{"compound": "diamond cubic Si", "space_group": "Fd-3m", "system": "interstitial Ru, charge +1, spin 1/2, about D2d symmetry, nucleus: Si with 4 Si at 2.35 Å, 5.95 Å from the atom with the most spin, mean of 4 alike", "method": "PBEsol on HSE06 geometries", "net unpaired spin inside the atomic Voronoi polyhedron [electrons]": 0.007}
{"compound": "4H-carborundum", "system": "Cr substituting for Si, 4H polytype, charge -1, spin 3/2, on the quasi-cubic site of Si, about Cs symmetry, nucleus: Cr with 4 C at 2.00 to 2.03 Å, part of the defect and with the most spin", "method": "r2SCAN on HSE06 geometries", "net unpaired spin inside the atomic Voronoi polyhedron [electrons]": 2.706}
{"compound": "α-quartz silicon(IV) oxide", "system": "silicon–oxygen divacancy, charge -1, spin 1/2, about C1 symmetry, nucleus: Si with 4 O at 1.59 to 1.65 Å, 1.59 Å from the atom with the most spin", "method": "r2SCAN on HSE06 geometries", "net unpaired spin inside the atomic Voronoi polyhedron [electrons]": 0.006}
{"compound": "β-Si3N4", "space_group": "P63/m", "system": "Ge on Si's site next to interstitial O, charge -1, spin 1/2, about C1 symmetry, nucleus: Si with 4 N at 1.71 to 1.74 Å, 2.84 Å from the atom with the most spin", "method": "r2SCAN on HSE06 geometries", "remark": "this charge is never the stable one", "net unpaired spin inside the atomic Voronoi polyhedron [electrons]": 0.000}
{"compound": "zincblende SiGe", "system": "Fe interstitial, an ordered alloy, charge +1, spin 3/2, about C3v symmetry, nucleus: Ge with 4 Si at 2.38 to 2.40 Å, 4.89 Å from the atom with the most spin", "method": "PBEsol on HSE06 geometries", "net unpaired spin inside the atomic Voronoi polyhedron [electrons]": 0.024}
{"compound": "sinoite (disilicon dinitride oxide)", "system": "C substituting for N, charge 0, spin 1/2, about C1 symmetry, nucleus: Si with 1 O at 1.62 Å and 3 N at 1.72 to 1.73 Å, 4.44 Å from the atom with the most spin", "method": "PBEsol on HSE06 geometries", "net unpaired spin inside the atomic Voronoi polyhedron [electrons]": 0.004}
{"compound": "m-hafnium(IV) oxide", "system": "H interstitial neighboring the F interstitial, charge -1, spin 1/2, about C1 symmetry, nucleus: Hf with 7 O at 2.07 to 2.25 Å, 3.19 Å from the atom with the most spin", "method": "HSE06 hybrid DFT", "remark": "this charge is never the stable one", "net unpaired spin inside the atomic Voronoi polyhedron [electrons]": 0.158, "spin-up minus spin-down s occupation in the atom's PAW sphere [electrons]": 0.001, "p-orbital spin population in the atom's PAW sphere [electrons]": 0.002, "Nd↑ − Nd↓ in the atom's PAW sphere [electrons]": 0.132}
{"compound": "ZB gallium monoarsenide", "system": "Ga vacancy, charge 0, spin 3/2, about C3v symmetry, nucleus: Ga with 4 As at 2.45 to 2.47 Å, 4.63 Å from the atom with the most spin, mean of 6 alike", "method": "r2SCAN on HSE06 geometries", "net unpaired spin inside the atomic Voronoi polyhedron [electrons]": 0.021}
{"compound": "monoclinic ZrO2", "space_group": "P21/c", "system": "N on O's site next to a vacancy of O, charge 0, spin 1/2, on the O site with 4 Zr at a mean 2.21 Å and the O site with 3 Zr at a mean 2.09 Å, about C1 symmetry, nucleus: Zr with 7 O at 2.06 to 2.28 Å, 3.39 Å from the atom with the most spin", "method": "PBEsol on HSE06 geometries", "net unpaired spin inside the atomic Voronoi polyhedron [electrons]": 0.008}
{"compound": "bixbyite In2O3", "space_group": "Ia-3", "system": "vacancy of In, charge +1, spin 1, on the In site with 6 O at a mean 2.19 Å, about C1 symmetry, nucleus: In with 6 O at 2.07 to 2.29 Å, 2.29 Å from the atom with the most spin", "method": "PBEsol on HSE06 geometries", "remark": "a lower, rearranged state exists; the state is in doubt", "net unpaired spin inside the atomic Voronoi polyhedron [electrons]": -0.004}
{"compound": "hafnium(IV) silicate (HfSiO₄)", "space_group": "I4₁/amd", "system": "Ge substituting for Hf, charge -1, spin 1/2, about C2v symmetry, nucleus: Si with 4 O at 1.62 to 1.63 Å, 3.7 Å from the atom with the most spin, mean of 2 alike", "method": "PBEsol on HSE06 geometries", "remark": "this charge is never the stable one", "net unpaired spin inside the atomic Voronoi polyhedron [electrons]": 0.005}